Calculated properties

Q: What does r2SCAN+rVV10 give for Be<sub>2</sub>MgTe<sub>3</sub> (space group Cmc2<sub>1</sub>)?
A: The total magnetic moment per atom is 0.0 Bohr magnetons per atom.

Q: What does r2SCAN give for GaHf<sub>4</sub>C<sub>2</sub> (space group P6<sub>3</sub>/mmc)?
A: The total magnetic moment per atom is 0.0 Bohr magnetons per atom.

Q: What does r2SCAN+rVV10 give for Hg<sub>5</sub>Te<sub>4</sub>S (space group R3m)?
A: The total magnetic moment per atom is 0.0 Bohr magnetons per atom.

Task: estimate the r2SCANh result for AgBSe2 (space group I-42d).
Answer: total magnetic moment per atom 0.0 Bohr magnetons per atom

Q: What does r2SCAN give for BaCd2O3 (space group Immm)?
A: The total magnetic moment per atom is 0.0 Bohr magnetons per atom.

Task: estimate the r2SCAN result for NiTi2O5 (space group Cmcm).
Answer: total magnetic moment per atom 0.0 Bohr magnetons per atom

Q: What does r2SCAN+rVV10 give for Ca<sub>3</sub>N (space group P-3m1)?
A: The total magnetic moment per atom is 0.0 Bohr magnetons per atom.

Q: What does r2SCAN+U+rVV10 give for CdI2-type cobalt dioxide (remark: the magnetic order is undecided)?
A: The total magnetic moment per atom is 0.0 Bohr magnetons per atom.

Q: What does r2SCAN+rVV10 give for NbSr<sub>2</sub>N<sub>3</sub> (space group C2/c)?
A: The total magnetic moment per atom is 0.0 Bohr magnetons per atom.

Q: What does r2SCAN+rVV10 give for Rb2SiAs2 (space group Ibam)?
A: The total magnetic moment per atom is 0.0 Bohr magnetons per atom.

Q: What does r2SCAN give for monoclinic zinc metasilicate pyroxene?
A: The total magnetic moment per atom is 0.0 Bohr magnetons per atom.

Q: What does HSE06+D3 give for Pb<sub>2</sub>CaO<sub>3</sub> (space group Pnma)?
A: The total magnetic moment per atom is 0.0 Bohr magnetons per atom.

Task: estimate the r2SCAN+rVV10 result for GaZn<sub>2</sub>NaTe<sub>4</sub> (space group I-42m).
Answer: total magnetic moment per atom 0.0 Bohr magnetons per atom

Task: estimate the r2SCAN result for Sc<sub>4</sub>Te<sub>3</sub> (space group Cmmm).
Answer: total magnetic moment per atom 0.0 Bohr magnetons per atom

Task: estimate the PBEsol result for B2 BeRh.
Answer: total magnetic moment per atom 0.0 Bohr magnetons per atom

Q: What does r2SCAN give for Cd<sub>2</sub>As<sub>3</sub>I (space group C2/c)?
A: The total magnetic moment per atom is 0.0 Bohr magnetons per atom.

Task: estimate the r2SCAN result for TiSbO<sub>4</sub> (space group P-1).
Answer: total magnetic moment per atom 0.0 Bohr magnetons per atom

Task: estimate the r2SCAN result for Pt<sub>2</sub>NiNdSi (space group P4mm) (remark: 4f moments left out).
Answer: total magnetic moment per atom 0.0 Bohr magnetons per atom

Q: What does PBEsol give for Re<sub>2</sub>Ho<sub>2</sub>C<sub>3</sub> (space group C2/m) (remark: 4f moments left out)?
A: The total magnetic moment per atom is 0.0 Bohr magnetons per atom.

Task: estimate the r2SCAN result for Pt3Ge (space group I4/mcm).
Answer: total magnetic moment per atom 0.0 Bohr magnetons per atom

Task: estimate the r2SCAN result for RhSr<sub>2</sub>C<sub>2</sub> (space group P-3m1).
Answer: total magnetic moment per atom 0.0 Bohr magnetons per atom

Task: estimate the r2SCAN result for MnV<sub>6</sub>Ge (space group Pm-3).
Answer: total magnetic moment per atom 0.0 Bohr magnetons per atom

Q: What does r2SCANh give for Al<sub>3</sub>YN<sub>4</sub> (space group Cm)?
A: The total magnetic moment per atom is 0.0 Bohr magnetons per atom.

Task: estimate the HSE06+D3 result for ScSbTe3 (space group R3m).
Answer: total magnetic moment per atom 0.0 Bohr magnetons per atom

Q: What does HSE06+D3 give for Sn<sub>2</sub>Sb<sub>2</sub>Te<sub>4</sub>S (space group P-3m1)?
A: The total magnetic moment per atom is 0.0 Bohr magnetons per atom.

Q: What does r2SCAN give for Co<sub>2</sub>CaAs<sub>2</sub> (space group I4/mmm)?
A: The total magnetic moment per atom is 0.3 Bohr magnetons per atom.

Q: What does HSE06 give for MoLa<sub>6</sub>O<sub>12</sub> (space group R-3)?
A: The total magnetic moment per atom is 0.0 Bohr magnetons per atom.

Task: estimate the r2SCAN+U result for NiV<sub>2</sub>O<sub>10</sub>Se<sub>2</sub> (space group P-1).
Answer: total magnetic moment per atom 0.0 Bohr magnetons per atom

Task: estimate the r2SCAN result for MoTa<sub>4</sub>As<sub>4</sub> (space group I4/m).
Answer: total magnetic moment per atom 0.0 Bohr magnetons per atom

Q: What does r2SCAN give for Zr<sub>2</sub>Ca<sub>3</sub>O<sub>7</sub> (space group Cmc2<sub>1</sub>)?
A: The total magnetic moment per atom is 0.0 Bohr magnetons per atom.

Task: estimate the r2SCAN result for Na2ZnGeO4 (space group Pmn21).
Answer: total magnetic moment per atom 0.0 Bohr magnetons per atom

Q: What does r2SCAN+rVV10 give for Hf<sub>3</sub>Cs<sub>2</sub>Se<sub>6</sub> (space group C2/m)?
A: The total magnetic moment per atom is 0.0 Bohr magnetons per atom.